With PBEsol, we obtain for Sc3TiW6Si8 [P2_1] an excess of the DOS just below EF over the DOS just above EF of -10 % and an electronic density of states N(E) just above or just below EF, whichever is smaller of 0.41 per eV per atom.

With r2SCAN, we obtain for Ca4MgNiSi2 [I4/mcm] an excess of the DOS just below EF over the DOS just above EF of -52 % and an electronic density of states N(E) just above or just below EF, whichever is smaller of 0.11 per eV per atom.

Calculations on Ti3O [P6_3/mmc] with r2SCAN yield an excess of the DOS just below EF over the DOS just above EF of -4 % and an electronic density of states N(E) just above or just below EF, whichever is smaller of 0.74 per eV per atom.

With r2SCAN, we obtain for Ti3N [P6_322] an excess of the DOS just below EF over the DOS just above EF of -17 % and an electronic density of states N(E) just above or just below EF, whichever is smaller of 0.48 per eV per atom.

Calculations on tetragonal Mo5Si3 [I4/mcm] with r2SCAN yield an excess of the DOS just below EF over the DOS just above EF of -27 % and an electronic density of states N(E) just above or just below EF, whichever is smaller of 0.43 per eV per atom.

With r2SCAN, we obtain for Pd3Tl [P63/mmc] an excess of the DOS just below EF over the DOS just above EF of 64 % and an electronic density of states N(E) just above or just below EF, whichever is smaller of 0.29 per eV per atom.

Calculations on ScNi2Ge2 [I4/mmm] with r2SCAN yield an excess of the DOS just below EF over the DOS just above EF of 25 % and an electronic density of states N(E) just above or just below EF, whichever is smaller of 0.54 per eV per atom.

With r2SCAN, we obtain for W4CrSi3 [I4/mcm] an excess of the DOS just below EF over the DOS just above EF of 5 % and an electronic density of states N(E) just above or just below EF, whichever is smaller of 0.44 per eV per atom.